Task: estimate the r²SCAN+rVV10 result for a Zr atom (bonded to 4 Cl, and to 5 Cu of the surface) of intact adsorbed ZrCl4 on bare (100)-oriented copper surface (at a coverage of 0.99/nm²).
Answer: internuclear distance of the zirconium-chlorine bond 2.48 Å, length of the shortest bond from zirconium to surface copper 2.42 Å, d_max(Zr–Cu) to the surface 3.21 Å and vertical position with respect to the top non-H surface atom prior to adsorption 2.1 Å